formula  case  functional  density of electronic states g(E) within roughly 0.2 eV on either side of the Fermi level [states/eV per atom]
MoC (molybdenum monocarbide)  (11-20)-oriented film, approximately 7 Å thick, with Si on the outermost C sites  LDA  0.600